type-I clathrate K4Si23
functional: r2SCAN+rVV10
a-axis lattice constant: 10.273 Å
experimental value: a = 10.275 Å (clathrate I)